Computed values

optB88-vdW//rev-vdW-DF2 run on the reaction Co(CO)3(NO)* → Co(CO)3* + NO* on Al/Co-terminated CoAl(110) precovered with 17.6 Co per nm², 0.91 nm² cell (remark: the same calculation in rev-vdW-DF2 missed its lab check on clean surfaces' barriers; no saddle was found on the path; the clean surface's value is doubtful) finished: energy of the proposed path's top less that on the clean surface, both relative to the gas = -0.36 eV
B2GP-PLYP-D3(BJ)//ωB97X-D3(BJ) run on gas-phase dissociation MgCp(vinyl) → MgCp + C2H3 (remark: not checked against measurements) finished: bond dissociation energy at 0 K = 3.07 eV
RPBE//rev-vdW-DF2 run on Al(CH3)3(ads) on Al3Ti(110) (Al-term., 3.6 N(CH3)2/nm² preadsorbed), simulation cell of 1.4 nm² in the surface plane (remark: the same calculation in rev-vdW-DF2 missed its lab check on clean surfaces; an adsorbed state may be short-lived; it may split as it lands) finished: adsorption energy (negative if bound) = 0.26 eV
ωB97M-V/SMD//B3LYP-D4 run on second intermediate species formed when an aqueous NH2O⁻ ion breaks the silicon–germanium bond of the SiGe model compound SiH(GeH3)(OH)-GeH3, 3 further explicit waters, etchant at 1 mol/L, associative path; at this point: with the bond broken and a new group on the center finished: intrinsic atomic orbital charge on the central Si = 1.24 e, intrinsic atomic orbital charge on the leaving Ge = -0.36 e
optB88-vdW//rev-vdW-DF2 run on reaction Ru(CO)4* → Ru(CO)3* + CO* on Ru/Si-terminated CsCl-type RuSi(110) precovered with 16.5 Ru per nm², simulation cell of 0.97 nm² in the surface plane (remark: the same calculation in rev-vdW-DF2 missed its lab check on clean surfaces' barriers; the program warned about an electronic state; the clean surface's value is doubtful; the top lies below the separated reactants or products) finished: energy of the transition state less that on the clean surface, both relative to the gas = -2.16 eV
DFT-HSE06 run on monoclinic ZrO2 (P21/c), Hf on Zr's site next to Ti on Zr's site, charge -1, spin 1/2, about C1 symmetry, nucleus: Zr with 7 O at 2.06 to 2.29 Å, 3.43 Å from the atom with the most spin (remark: hardly checked against measurements for such a metal; the isotropic part lacks core polarization) finished: axial ⁹¹Zr hyperfine coupling b (A∥ = a + 2b) = -0.28 MHz
DFT-r2SCAN run on monoclinic hafnium oxide, F–La complex (F_O–La_Hf), 0 charge state, on the oxygen site with 3 hafnium neighbors between 2.04 and 2.14 Å (remark: such values missed their lab check) finished: initial-state O 1s binding-energy shift from the perfect crystal (one atom 2.2 Å from the defect's centre, the lower in value of 2 sorts there) = -0.20 eV, initial-state O 1s binding-energy shift from the perfect crystal (one atom 2.2 Å from the defect's centre, the higher in value of 2 sorts there) = -0.12 eV, initial-state O 1s binding-energy shift from the perfect crystal (one atom 2.4 Å from the defect's centre) = -0.38 eV, initial-state O 1s binding-energy shift from the perfect crystal (one atom 2.6 Å from the defect's centre) = -0.13 eV, initial-state O 1s binding-energy shift from the perfect crystal (one atom 3.0 Å from the defect's centre) = 0.08 eV, initial-state O 1s binding-energy shift from the perfect crystal (one atom 3.2 Å from the defect's centre) = 0.03 eV
r²SCAN+rVV10 run on a shorted capacitor of polar (Pca21) Hf0.5Zr0.5O2 (001) between Mo(110) electrodes, 8 cation planes thick, ordered alloy, bcc Mo strained to fit the film, abrupt single-domain model, polarization counted from cubic fluorite, with Zr in place of all the outermost cations at its top interface, polarized toward the top interface (remark: not checked against measurements) finished: out-of-plane polarization in the film's middle as a share of the bulk's = 108 %
harmonic transition-state theory on optB88-vdW//rev-vdW-DF2 run on reaction Mo(C6H6)2* → Mo(cyclo[CCHCHCHCHCH])(C6H6)* + H* on Si-terminated Mo5Si3(110) (remark: the same calculation in rev-vdW-DF2 missed its lab check on barriers) finished: log10 of the forward rate constant in s⁻¹ (200 °C) = 5.1, log10 of the forward rate constant in s⁻¹ (300 °C) = 6.4, log10 of the forward rate constant in s⁻¹ (400 °C) = 7.3, log10 of the backward rate constant in s⁻¹ (300 °C, per site at unit coverages) = -10.8, log10 of the reaction probability per collision from the gas (300 °C) = -0.3
LAK on r²SCAN geometries run on amorphous In-Ga-Zn-O (In:Ga:Zn = 2:1:2), O atom (bonded to 3 In and 1 Zn at 2.10 to 2.24 Å), pristine structure from quench run 6 (remark: such values missed their lab check; a learned potential made the glass) finished: quadrupole coupling C_Q of ¹⁷O = 2.00 MHz
HISS run on O_i near the SiO2/Si-strained Si0.5Ge0.5(001) interface, 3.7 Å into the amorphous SiO2 from interface 2, bonded to 1 O + 1 Si at charge 0, bonded to 2 Si at charge -2, Fermi level at the VBM of Si0.5Ge0.5, against O2 molecules (remark: one site in one model; its depth differs with its charge; not checked against measurements) finished: formation energy (charge -1) = 1.21 eV
harmonic transition-state theory on r²SCAN+rVV10//rev-vdW-DF2 run on the reaction SiH3Cl* → SiH2Cl* + H* on Si-terminated tetragonal MoSi2(112) precovered with 4.0 N(CH3)2 per nm², 1.24 nm² cell (remark: the same calculation in rev-vdW-DF2 missed its lab check on clean surfaces' barriers) finished: log10 of the forward rate constant in s⁻¹ (200 °C) = 4.4, log10 of the forward rate constant in s⁻¹ (300 °C) = 5.6, log10 of the forward rate constant in s⁻¹ (400 °C) = 6.4, log10 of the backward rate constant in s⁻¹ (300 °C, per site at unit coverages) = 2.0, log10 of the reaction probability per collision from the gas (300 °C, if the layer doesn't block it) = -7.1
r²SCAN+rVV10//rev-vdW-DF2 run on CH3C-covered Al/Cu-terminated θ-CuAl2(101) surface, simulation cell of 1.41 nm² in the surface plane (remark: not checked against measurements; the surface itself rearranges) finished: mean formation energy per adsorbate (2.8 per nm², against CH4(g) and H2(g)) = 2.58 eV, mean formation energy per adsorbate (4.3 per nm², against CH4(g) and H2(g)) = 2.57 eV, mean formation energy per adsorbate (5.7 per nm², against CH4(g) and H2(g)) = 2.56 eV, mean formation energy per adsorbate (8.5 per nm², against CH4(g) and H2(g)) = 2.67 eV, mean formation energy per adsorbate (9.9 per nm², against CH4(g) and H2(g)) = 2.76 eV
transition-state theory on r²SCAN on r²SCAN+rVV10 geometries run on amorphous-phase TiSi2O6, one NO molecule (remark: not checked against measurements; a learned potential made the glass; the search can miss sites where the gas takes an electron or reacts; uncertain by an order of magnitude or more; a real film may be far more permeable; in some cells the top is approximate, as no saddle converged) finished: log10 of the permeability in mol/(m s Pa) (dilute gas, 200 °C, median over 5 cells) = -26.5, log10 of the permeability in mol/(m s Pa) (dilute gas, 400 °C, median over 5 cells) = -23.3, log10 of the permeability in mol/(m s Pa) (dilute gas, 900 °C, median over 5 cells) = -19.7
DD-r²SCAN run on alpha-alumina, Mg–H complex (Mg_Al–H_i), net spin moment: 0 μB for charge 0, 1 μB for charge -1, metastable defect configuration for charge 0 (remark: one charge is never the lowest (negative U); one vibration describes it poorly; from an extrapolated curve; such values missed their lab check) finished: Huang Rhys factor (charge -1, from the geometry of charge 0) = 63
optB88-vdW//rev-vdW-DF2 run on AlH3(N(CH3)3) adsorbed on Al/Sc-terminated Al3Sc(111) precovered with 2.5 Me-amd per nm², 2.03 nm² cell, Me-amd: N,N'-dimethylacetamidinate (remark: the same calculation in rev-vdW-DF2 missed its lab check on clean surfaces; the layer rearranges into a higher form than its reference, and a lower one may exist; it may split as it lands) finished: adsorption energy (negative if bound) = -1.24 eV
PBEsol (partly with r²SCAN force constants) + T-matrix and Boltzmann transport run on ZnInGaO4 (R3m), As on In's site, ordered model, charge +2, no free-carrier scattering, 1e20 defects/cm³, 300 K, relaxation-time approximation (remark: the same calculation in r2SCAN missed its lab check on dopants that give free carriers; the defect's scattering is probably a little low; the real, disordered material conducts heat much less well) finished: phonon mean free path (below which 50% of the heat is carried) = 210 nm
r²SCAN+rVV10 run on palladium (111) surface, bare before adsorption, with 11.4 × 10¹⁴ Br atoms/cm² adsorbed, reaction Br(g) → Br(surface), lateral cell area of 0.79 nm² (remark: this method missed its lab check; a rebuilt layer, which a real surface needn't reach; its electronic state is in doubt; r2SCAN+rVV10's magnetism here may be an artefact) finished: mean reaction energy (from zero up to this coverage) = -2.51 eV
r²SCAN+rVV10 + harmonic transition-state theory on rescaled rev-vdW-DF2 geometries and vibrations run on inward diffusion of P at the Si-terminated NbSi2(10-12) surface, 1.0 P atoms/nm², from its most stable site on the surface to that up to 2.15 Å deep (remark: not checked against measurements; the saddle leads to a state with a displaced host atom) finished: log10 of the rate constant in s⁻¹ (200 °C) = -27.9, log10 of the rate constant in s⁻¹ (300 °C) = -20.8, log10 of the rate constant in s⁻¹ (400 °C) = -15.9
LAK on r²SCAN geometries run on Zn2SnO4 (P4122) with Mo on 12.5% of the Zn sites (3.1×10²¹ cm⁻³), periodic array of neutral dopants, site beside 6 O, at the undoped r2SCAN lattice, no spin-orbit coupling (remark: the same calculation in HSE06 missed its lab check) finished: rise of the absorption edge (undoped host with as many electrons in rigid bands) = 1.902 eV, optical effective mass (undoped host with as many electrons in rigid bands) = 0.575 m_e, unscreened plasma energy (undoped host with as many electrons in rigid bands) = 2.72 eV
rev-vdW-DF2 run on bare Cu(100), ordered monolayer of the thiol C11H25NS (R-SH → RS* + ½ H2, R = 11-aminoundecyl), 5.26 molecules per nm², 2 per cell (remark: this kind of calculation missed its lab check; without the metal adatoms that real thiolates bind; such changes were mostly too negative) finished: change in work function on coating = -2.47 eV
TASK run on Si_Hf point defect close to the interface of amorphous HfO2 on amorphous SiO2, 7-coordinated site (all O) in amorphous HfO2, 0.3 Å away from interface 2 (remark: one site in one model; the glass itself may hold the carrier; involves a charge at which the stack's own anions bond to each other; not converged with the cell's size; the same calculation in HSE06 missed its lab check) finished: transition level above valence band of amorphous HfO2 (+2/0) = 0.24 eV
a mean-field microkinetic model on RPBE//rev-vdW-DF2 (worse than guessing on published processes) run on thermal ALD of Ni on Ni(111) from NiCp(NO), then N2H4, doses: 10 Pa for 2 s then 100 Pa for 10 s, with 5 s purges (remark: this model missed its lab check; the model has no sink for the precursor's carbon, so any that stays limits growth; no sign that the precursor is stable; saturation is unsure, as dense layers rebuild the surface) finished: highest temperature of the ALD window (scanned from 50 to 400 °C) = 400 °C
r²SCAN+rVV10 run on strontium-doped Hf0.5Zr0.5O2 in the polar Pca2_1 phase, Sr on 6.25% of cation sites with compensating V_O on 3.12% of O sites, coherent with the (001) plane of the polar phase at +2% biaxial strain, in its own most stable orientation, one SQS supercell (Hf15Zr15Sr2O62) (remark: not checked against measurements) finished: energy relative to the polar Pca21 film = -18.6 meV per formula unit
PBEsol on HSE06 geometries run on ordered Hf0.5Zr0.5O2 (Pc, #7), W-for-Hf substitution (W_Hf), polar orthorhombic phase, Hf and Zr in alternate (001) planes, charge +1, spin 1/2, about C1 symmetry, nucleus: Zr with 7 O at 2.02 to 2.27 Å, 3.42 Å from the atom with the most spin (remark: not checked against measurements; the sign means little, as η is near 1) finished: quadrupole coupling eQVzz/h of ⁹¹Zr = 25.0 MHz
LAK on r²SCAN geometries run on indium gallium oxide (amorphous, 1 In per 5 Ga), O atom (bonded to 1 In and 2 Ga; 2.78 Å from the defect) at an O vacancy (charge +2; the missing O was bonded to 3 Ga; nearest metals Ga at 1.4 Å, Ga at 2.2 Å, Ga at 2.4 Å, Ga at 3.4 Å and Ga at 3.5 Å) (remark: such values missed their lab check; a learned potential made the glass; the structure isn't a minimum in HSE06; includes a lasting rearrangement of the glass) finished: quadrupole coupling C_Q of ¹⁷O = -5.09 MHz
DFT-r2SCAN run on hafnium carbide (Fm-3m, #225), Ag-for-Hf substitution (Ag_Hf), Δμ_i ≤ 0 and vacancy E_f ≥ 0 as the only bounds on the rich limits, no limits from other compounds (remark: not checked against measurements) finished: solution energy (Hf-rich, Ag from bulk Ag) = 6.95 eV, solution energy (C-rich, Ag from bulk Ag) = 5.50 eV
DFT-r2SCAN run on amorphous In-Ga-Zn-O (In:Ga:Zn = 4:1:1), Zn atom (bonded to 3 O; to 4 O without the defect; 2.52 Å from the defect) at an O vacancy holding one H (charge +1; as H on metal; the missing O was bonded to 3 In and 1 Zn; nearest metals In at 2.2 Å, In at 2.3 Å, Zn at 2.5 Å, In at 2.6 Å and Ga at 3.3 Å) (remark: not checked against measurements; a learned potential made the glass; without the cell's charged background, about 0.2 eV higher per unit of positive charge; with the core hole its sign may differ) finished: initial-state Zn 1s binding-energy shift (relative to its element's mean in the defect-free film) = 0.60 eV, initial-state Zn 1s binding-energy shift (relative to the same atom without the defect) = 0.92 eV
B3LYP-D4/C-PCM with no outer waters run on aqueous [In(C3H4N2)2(OH)(H2O)3]²⁺ ion, octahedral, singlet, ligand bound by 2 ring N, protonated at ring N ×2; ligand, in any protonation state: pyrazole finished: highest harmonic wavenumber = 3808 cm-1
PBEsol on r²SCAN geometries run on monoclinic HfO2(010) between TiN(001) electrodes, Al on Ti's site (0.4 Å outside the electrode's outer plane; nearest its centre are Al at 0.0 Å, O at 1.8 Å and N at 2.0 Å) in a stack (remark: atoms' shifts narrowly missed their lab check; one small model of the interface; the stack has a lower, rebuilt form) finished: initial-state Ti 2p binding-energy shift caused by the defect (one atom 3.1 Å from the defect's centre) = -0.01 eV, initial-state Ti 2p binding-energy shift caused by the defect (mean over 2 atoms 3.2 Å from the defect's centre) = 0.04 eV, initial-state Hf 4f binding-energy shift caused by the defect (one atom 3.2 Å from the defect's centre) = 0.02 eV, initial-state Ti 2p binding-energy shift caused by the defect (mean over 2 atoms 3.3 Å from the defect's centre) = 0.02 eV, initial-state O 1s binding-energy shift caused by the defect (one atom 3.4 Å from the defect's centre) = 0.01 eV
RPBE-D3//r²SCAN+rVV10 run on HCOOH adsorbed on hydroxylated β-Ga2O3(010), with 5.8 terminal OH and 5.8 bridging OH per nm², coverage 0.73 per nm², intact (remark: not checked against measurements; partly dissociated, with a bond stretched by over 18%; at best metastable, as a reacted form is lower in r2SCAN+rVV10) finished: adsorption energy (negative if bound) = -0.92 eV
DFT-r2SCAN run on indium zinc oxide (amorphous, 1 In per 1 Zn), O atom (bonded to 4 In and 1 Zn; to 3 In and 1 Zn without the defect; 2.96 Å from the defect) at an O vacancy holding one H (charge -1; as H on metal; the missing O was bonded to 3 In; nearest metals In at 2.1 Å, In at 2.2 Å, In at 2.3 Å, Zn at 3.1 Å and Zn at 3.2 Å) (remark: such values missed their lab check; a learned potential made the glass; it may ionize in a larger cell; metals trap two of the electrons, and in HSE06 such forms are almost never as stable as charge +1) finished: quadrupole coupling C_Q of ¹⁷O = -1.54 MHz, field-gradient asymmetry η = 0.54